Simulation summary

DD-PBE0 on HSE06 geometries gives interstitial F in zinc-blende SiGe (an ordered alloy, charge 0, spin 1/2, about Cs symmetry, nucleus: Ge with 4 Si at 2.38 to 2.41 Å, 3.26 Å from the atom with the most spin) (remark: this charge is never the stable one; the isotropic part lacks core polarization) an isotropic ⁷³Ge hyperfine coupling a of -16.0 MHz and an axial ⁷³Ge hyperfine coupling b (A∥ = a + 2b) of 0.20 MHz.